compound & space group & system & theory & remark & result \\
\hline
chalcopyrite MgSiP2 & I-42d & +0.75% shear strain between [100] and [001] & AM05 & - & E_strained − E_unstrained 0.183 meV/atom; stress in shear 0.377 GPa \\
1T-MnSe2 & P-3m1 & +2.25% biaxial strain in the (0001) plane, other dimensions held & r²SCAN+rVV10 & - & average nearest-neighbor distance 2.509 Å; min. Se–1NN distance 2.509 Å; first-shell Se bond distance (max.) 2.509 Å \\
NiCoRuW & Pmmm & - & RPA@PBEsol & doubtful: it includes the strain energy of another functional's geometry & ΔEf 0.04 eV atom⁻¹ \\
MoCdN2 & P63mc & - & DFT (r2SCAN) & - & ΔEf -0.19 eV atom⁻¹ \\